DFT results

[DFT-HSE06] Hf₂NbC₃ (P-3m1, No. 164), +0.8% uniaxial strain along [0001]: calculated band gap = 0.0 eV
[PET-OMAD-S (machine-learned potential)] Ir2RhTe3S6 (C2/m): volume = 21 Å³ per atom
[N12] K₆OTe₂ (Fm-3m, No. 225): lowest optical phonon at the zone centre (negative if imaginary) = 37.35 cm⁻¹, birefringence (extraordinary less ordinary index) = 0.000
[DFT-r2SCAN] Cu2In (C2/c): density = 9.058 g/cm³, mean distance to the nearest neighbour = 2.618 Å, lattice constant a = 8.117 Å, lattice constant b = 4.853 Å, lattice constant c = 5.385 Å, β of the conventional cell = 123.3 °
[DFT-PBEsol] NaRa₂O₆Br (Fm-3m, No. 225), -1.5% biaxial strain in the (001) plane, other dimensions held: energy relative to the unstrained cell = 4.196 meV/atom, mean in-plane stress, positive in tension = -3.255 GPa
[HSE06+D3] TaTe₂H (R3m, No. 160) (remark: without LO-TO splitting): highest zone-center phonon = 1012 cm⁻¹
[DFT-PBEsol] MgPd5Se (P4/mmm): elastic constant C33 = 201.4 GPa, elastic constant C44 = 67.81 GPa, Poisson's ratio (Hill average) = 0.335, longitudinal speed of sound in a polycrystal = 4.854 km/s, transverse speed of sound in a polycrystal = 2.418 km/s, elastic Debye temperature = 323.3 K
[DFT-HSE06] Hf2V2CN3 (Cmmm): density of states within about 0.2 eV of the Fermi level = 0.256 states/eV per atom